First-principles data

Calculations on the (20-1) facet of TiTa$_{2}$Se$_{4}$ (C2/m) with r²SCAN yield a work function Φ of 4.40 eV.
Calculations on the (21-1) facet of LiPd$_{3}$Si$_{2}$ (P2$_{1}$/m) with r²SCAN yield a work function Φ of 4.39 eV.
With r²SCAN, we obtain for the (100) facet of In$_{2}$AsS (P4/mmm) a work function Φ of 4.18 eV.
Calculations on the (310) facet of Ho$_{2}$Ir$_{3}$Ga$_{9}$ (Cmcm) with r²SCAN yield a work function Φ of 3.70 eV.
Calculations on the (011) facet of Pd$_{4}$GeSb (Pnma) with RPBE yield a work function Φ of 4.35 eV.
Calculations on the (0001) facet of Co$_{3}$Al$_{4}$ (R-3m) with r²SCAN yield a work function Φ of 4.57 eV.
With r²SCAN, we obtain for the (111) facet of Nb$_{5}$Ga$_{3}$ (I4/mcm) a work function Φ of 4.18 eV.
Calculations on the (111) facet of ScRh$_{3}$ (Pm-3m) with r²SCAN+rVV10 yield a work function Φ of 4.36 eV.
With r²SCAN, we obtain for the (100) surface of Zr5Ge2Sb2 (Cmce) a work function Φ of 4.53 eV.
Calculations on the (10-2) surface of Pd5B (P21/c) with RPBE yield a work function Φ of 4.29 eV.
With r²SCAN, we obtain for the (100) surface of HfSeI (P42/mmc) a work function Φ of 5.31 eV.
Calculations on the (331) facet of fcc Th with r²SCAN yield a work function Φ of 3.11 eV. Experiment gives Th (Fm-3m) a work function of 3.47 eV (mean of literature values).
Calculations on the (010) facet of ErSi (Pnma) with r²SCAN yield a work function Φ of 3.45 eV.
With r²SCAN+rVV10, we obtain for the (111) facet of L12 NbZn$_{3}$ a work function Φ of 4.13 eV.
Calculations on the (11-23) surface of PdAu6 (R-3m) with r²SCAN yield a work function Φ of 5.05 eV.
Calculations on the (101) facet of YZr$_{4}$N$_{4}$ (C2/m) with r²SCAN+rVV10 yield a work function Φ of 2.86 eV.